First-principles data

compound; symmetry; system; method; remark; result
KCuH2; C2/m; neutral H vacancy (site 1 of 2), 32-atom cell, from the pure elements; PET-OMat-S+D3(BJ) (machine-learned potential); -; energy of formation 1.16 eV
Mg2InAl3O8; C2/m; neutral aluminum vacancy defect (4-fold site), 28-atom host supercell; vdW-DF-cx; -; "total magnetic moment per cell 3 μ_B; largest local magnetic moment (spin contribution) 0.837 μ_B"
ZrCoNiSn; F-43m; (110) surface, 8.8 Å film; HSE06; -; work function 3.90 eV
ScGeO (100) surface; P4/nmm; 9.2 Å thick film; HSE06; -; density of states within about 0.2 eV of the Fermi energy 0.112 states/eV per atom
TaW2Mo (010) surface; Imm2; 11.2 Å thick film; r2SCAN; -; density of states within about 0.2 eV of the Fermi energy 0.588 states/eV per atom
RbNaMg2Bi2; P4mm; Li substituting for Mg, 1 in 8; TPSS; doubtful: it includes the strain energy of another functional's geometry; ΔE_sub 0.15 eV
FrPbSb; C2/m; -; PET-MAD-S 1.6 (machine-learned potential); -; minimum optical phonon frequency ω_min at the Γ point (imaginary modes negative) 27.24 1/cm
TaMoC2; P4/mmm; -; LDA; -; cell volume per atom 10.4 Å³/atom
Nb3Au; P4/mmm; (110) surface, 4.8 Å film; HSE06; doubtful; density of states within about 0.2 eV of the Fermi energy 0.830 states/eV per atom
Y2Ti2O5S2 (101) surface; I4/mmm; 7.4 Å thick film; r2SCAN+rVV10; -; electron affinity χ 3.63 eV
NiSnSb (100) surface; Pmn2_1; 10.3 Å thick film; mBEEF; -; density of states within about 0.2 eV of the Fermi energy 0.540 states/eV per atom
La2PdO2 (100) surface; I4/mmm; 7.9 Å thick film; vdW-DF2; -; VBM depth below vacuum 3.14 eV
VMo2CrN4; P-6m2; substitutional titanium on the molybdenum site, substituted fraction x = 1/8; r2SCAN; -; "lattice constant a 2.768 Å; cell parameter along the c axis 10.92 Å; average distance from the impurity site to the 6 nearest atoms 2.157 Å; relative change in mean atomic volume -0.264 %"
TiTaMo2; P4mm; neutral hydrogen in an interstitial position, 32-atom supercell, elemental reference states; BEEF-vdW; doubtful: it includes the strain energy of another functional's geometry; energy of formation -0.26 eV
SrNiPb3; I4mm; -; r2SCAN; -; "lattice constant a 4.943 Å; cell parameter along the c axis 11.16 Å; density 9.349 g/cc; mean distance to the closest neighbouring atom 2.783 Å; avg. NN distance (Pb) 2.607 Å"
Cd5Zn3Se6Te2; R3m; substitutional copper on the zinc site (site 1 of 3), substituted fraction x = 1/9; HSE06; doubtful; "calculated largest E_g near the Fermi energy 0.843 eV; total magnetic moment per cell 0.000 μ_B; largest local magnetic moment (spin contribution) 0.000 μ_B"
HfPd2Au6; C2/m; -; TM; doubtful: it includes the strain energy of another functional's geometry; formation energy per atom -0.32 eV/atom
Ti8C3N5; P-1; neutral nitrogen vacancy defect (site 1 of 3), 32-atom supercell, elemental reference states; r2SCAN; -; energy of formation 3.08 eV
ZrPt7Si2 (100) surface; I4/mmm; 4.0 Å thick film; PBEsol; -; γ_surf 2.18 J/m²
CdCN2; R-3m; -; HSE12s; -; "calculated largest E_g near the Fermi energy 3.746 eV; calculated energy gap between occupied and unoccupied states 3.746 eV"
TiNbAlN; P-6m2; neutral N vacancy, 32-atom cell; r2SCAN; -; "mean outward displacement of first-shell atoms from the defect site 0.022 Å; greatest distance moved by any host atom 0.039 Å"
La2Zr3Zn2 (11-20) surface; R3m; 12.7 Å thick film; PBEsol; -; work function 3.43 eV
Sc4O5; I4/m; (001) surface, 4.3 Å film; PBEsol; -; γ_surf 1.03 J/m²
MgVO3; Cmcm; substitutional ruthenium on the vanadium site, substituted fraction x = 1/6; HSE06; -; "calculated largest E_g near the Fermi energy 3.139 eV; calculated energy gap between occupied and unoccupied states 3.139 eV; total magnetic moment per cell 7 μ_B; largest local magnetic moment (spin contribution) 1.058 μ_B"